First-principles data

Crystal; Space group; System; Functional; Remark; Result
ordered Hg0.5Mg0.5Se; No. 26; (001) biaxial strain, ε = +2.4%; GGA-PBEsol; -; volume 28.2 Å3/atom
InCu2; No. 63; (001) biaxial strain, ε = +1.5%; HSE06 hybrid DFT; -; lowest optical phonon frequency at Γ (imaginary shown as negative) 67.35 cm⁻¹
Mo2WS4Te2; No. 8; uniaxial strain ∥ [010]: +2%, transverse dimensions constant; rVV10; without LO-TO splitting; highest Γ-point phonon frequency 397 cm⁻¹
AgFeBa2O6; No. 225; -; GGA-PBEsol; "not the ground state; without LO-TO splitting"; highest Γ-point phonon frequency 582 cm⁻¹
CrW3; No. 223; -; GGA-PBEsol; -; "polycrystalline longitudinal sound velocity 5.490 km/s; transverse acoustic velocity vT in polycrystalline form 2.973 km/s; Debye temperature from elastic constants 402.0 K"
CaO2 (calcium dioxide); No. 205; -; r2SCAN+D3(BJ); -; volume 13.1 Å3/atom
HgNa3F6; No. 146; -; r2SCAN meta-GGA; without LO-TO splitting; highest Γ-point phonon frequency 409 cm⁻¹
Cu2YMg; No. 225; -; r2SCAN meta-GGA; doubtful: two programs disagree under PBEsol; electron-phonon resistivity at 300 K 26.4 micro-ohm cm